Computed values

| crystal | space group | case | theory | remark | γ_surf [J/m2] |
|---|---|---|---|---|---|
| (11-20) trigonal NiSiP2 surface | P3m1 | 5.2 Å film | PET-OMat-S (machine-learned potential) | - | 0.89 |
| La3RhIn3Sn2 | P-62m | (10-10) surface, 13.3 Å film | GGA-PBEsol | - | 0.88 |
| (110) tetragonal intermetallic ZrTi2Mn surface | P4/mmm | 8.5 Å film | GGA-PBEsol | - | 1.99 |
| (100) tetragonal intermetallic TiPt7 surface | I4/mmm | 9.7 Å film | HSE | doubtful: it includes the strain energy of another functional's geometry | 2.19 |